First-principles data

The neutral point defect V_F in SrAl₂(PO₄)₂F₂ (space group P2₁2₁2₁, #19) (site 4a at 0.21 0.26 0.46, F-rich) was studied in DFT-r2SCAN, where its unrelaxed formation energy equals 7.09 eV and its change of net moment equals 1 μB.